Calculated properties

niobium oxytribromide in #5 was studied in r2SCAN+rVV10, where its theoretical density equals 4.44 g/cm^3, its E_compound − E_competing phases equals -13 meV/atom and its cohesion energy equals 4.38 eV atom⁻¹.
KGeSiH in #164 was studied in DFT-r2SCAN, where its theoretical density equals 2.85 g/cm^3, its E_compound − E_competing phases equals 0 meV/atom and its cohesion energy equals 3.12 eV atom⁻¹.